Calculations on nitrogen incorporated in place of oxygen in an amorphous oxide of In, Ga and Zn in the atomic ratio 4:1:1 (oxygen site, original nearest neighbors: Ga 1.98 Å, In 2.11 Å, In 2.23 Å, In 2.43 Å) with DD-PBE0 (remark: a learned potential made the glass; not checked against measurements, and a related check on crystals missed; a single hole may be bound too weakly; one site in one model) yield a transition level below conduction band (+1/0) of 0.88 eV, a transition level below conduction band (0/-1) of 1.01 eV, a transition level above valence band (+1/0) of 2.23 eV and a transition level above valence band (0/-1) of 2.11 eV.
With hybrid DFT (HSE06), we obtain for aluminum on the nitrogen site in freestanding monolayer h-BN (remark: the same atoms are lower as another defect; the conduction band edge is a weakly bound state; such values missed their lab check) a transition level below conduction band (+1/0) of 4.23 eV and a transition level below conduction band (0/-1) of 1.20 eV.
Calculations on interstitial O in amorphous In-Zn oxide (In:Zn = 1:3) (at a site where it rests at charge 0 as a peroxide ion, with O bonded to Zn at 1.95 Å, In at 2.21 Å, and O bonded to Zn at 1.95 Å, Zn at 2.06 Å) with hybrid DFT (HSE06) (remark: a learned potential made the glass; not checked against measurements, and a related check on crystals missed; the RPA puts such levels lower in energy; one site in one model; includes a lasting rearrangement of the glass) yield a transition level below conduction band (0/-2) of 0.32 eV.
With hybrid DFT (HSE06), we obtain for the F_O defect in a-In-Ga-O (In/Ga = 1/1) (site-averaged) (remark: a learned potential made the glass; not checked against measurements; some sites trap no further electrons; some of its traps are shallow in r2SCAN, and may ionise in a larger cell) a transition level below conduction band (+1/-1) of -0.77 eV.